{"formula": "Cu3InAlO6", "sg": "R3m", "xc": "RPBE", "DOS within ~0.4 eV of E_F [states/eV per atom]": 0.613, "degree of spin polarisation around E_F [%]": -42.67, "largest single-site spin moment (m_max) [Bohr magnetons]": 0.562}